Computed values

| compound | symmetry | system | method | mean radial displacement of the defect's first coordination shell (positive outward) [Å] | maximum displacement of a host atom from its unrelaxed position [Å] |
|---|---|---|---|---|---|
| K₂CuIrH₆ | P3̄m1 | neutral Cu monovacancy (V_Cu), 60-atom simulation cell | r2SCAN | 0.004 | 0.116 |
| GaAl2BAs4 | R3m | neutral As-on-Al antisite (site 2 of 2), 32-atom cell | r2SCAN | 0.130 | 0.212 |
| HfZrVS6 | R3 | neutral Hf vacancy, 36-atom cell | r2SCAN+D3(BJ) | 0.030 | 0.287 |
| Y₄N₂S₂Se | C2/m | neutral N monovacancy (V_N), 27-atom simulation cell | r2SCAN | 0.169 | 0.271 |
| Sc₃CoAl₅ | Amm2 | neutral Sc on the Al site (Sc_Al) (6-fold site), 36-atom simulation cell | r2SCAN | 0.081 | 0.154 |
| Hf₃SnSSe₇ | P3m1 | neutral Se monovacancy (V_Se) (site 5 of 7), 36-atom simulation cell | r2SCAN+D3(BJ) | 0.341 | 0.365 |
| Ti2Pt2NiCuZn2 | P-4m2 | neutral Ni vacancy, 32-atom cell | PBEsol | -0.039 | 0.068 |
| ZrTi₂Sn₂S₁₀ | P3m1 | neutral S monovacancy (V_S) (site 7 of 10), 45-atom simulation cell | r2SCAN+D3(BJ) | 0.004 | 0.700 |
| Hf₅Pt₃ | I4/mcm | neutral Hf monovacancy (V_Hf) (15-fold site), 32-atom simulation cell | r2SCAN | -0.029 | 0.604 |
| HfMoGa6 | P4/mmm | neutral Mo vacancy, 32-atom cell | r2SCAN | -0.051 | 0.122 |
| Zr5P2Se4 | C2/m | neutral Zr vacancy (site 2 of 3), 33-atom cell | r2SCAN+D3(BJ) | -0.066 | 0.117 |
| Ba₃TaSn₂O₉ | P2/m | neutral O monovacancy (V_O) (site 4 of 4), 30-atom simulation cell | r2SCAN | -0.185 | 0.189 |
| Zr₃SSe₄Te | P3m1 | neutral Te on the Se site (Te_Se) (site 3 of 4), 36-atom simulation cell | r2SCAN+D3(BJ) | 0.064 | 0.077 |
| ordered Sn₀.₁Si₀.₉ | I4̄ | neutral Si monovacancy (V_Si) (site 2 of 3), 30-atom simulation cell | r2SCAN | -0.310 | 1.032 |
| AlTiTaO₆ | P4₂nm | neutral Ta on the Al site (Ta_Al), 36-atom simulation cell | r2SCAN | 0.043 | 0.197 |
| Pb₃SnS₃Se | Cm | neutral Se on the Sn site (Se_Sn) (next to 3 S and 3 Se), 48-atom simulation cell | PBEsol | 0.179 | 0.663 |
| Nb₂Ru₃In | P4/mmm | neutral In monovacancy (V_In), 24-atom simulation cell | r2SCAN | -0.004 | 0.088 |
| HfTi₅C₃N₃ | P4mm | neutral C monovacancy (V_C) (site 3 of 3), 48-atom simulation cell | r2SCAN | 0.049 | 0.124 |
| Mg₅ZnO₆ | P4/mmm | neutral Zn on the Mg site (Zn_Mg) (site 3 of 3), 48-atom simulation cell | HSE06 | 0.023 | 0.029 |
| MgV₂Pd₉ | P4/mmm | neutral Mg monovacancy (v_Mg), 48-atom simulation cell | r2SCAN | -0.025 | 0.038 |
| CaAu6Zn6 | P6/mmm | neutral Au-on-Zn antisite, 39-atom cell | PBEsol | 0.081 | 0.316 |
| Pt₅PdSe₁₂ | C2/m | neutral Pt monovacancy (V_Pt) (site 2 of 3), 36-atom simulation cell | r2SCAN+D3(BJ) | -0.132 | 0.595 |
| CrPd₁₄Ga | P4/mmm | neutral Pd monovacancy (V_Pd) (site 3 of 5), 32-atom simulation cell | r2SCAN | -0.037 | 0.039 |
| CaMg₂LaAg₄ | R3̄m | neutral La monovacancy (V_La), 32-atom simulation cell | r2SCAN | -0.599 | 0.659 |